Simulation summary

When an In atom (bonded to 5 O and 1 H; to 5 O without the defect; 2.03 Å from the defect) at an O vacancy holding one H (charge +1; as H on metal; the missing O was bonded to 3 In; nearest metals In at 2.0 Å, In at 2.1 Å, In at 2.3 Å, Zn at 3.1 Å and In at 3.1 Å) in amorphous form of InGaZnO4 is calculated with r²SCAN (remark: not checked against measurements; a learned potential made the glass; without the cell's charged background, about 0.2 eV higher per unit of positive charge; with the core hole its sign may differ), the In 1s binding energy shift without final-state effects, relative to the In average in the defect-free film is 0.15 eV and the initial-state In 1s core-level binding energy shift relative to the same atom in the defect-free structure is -0.10 eV.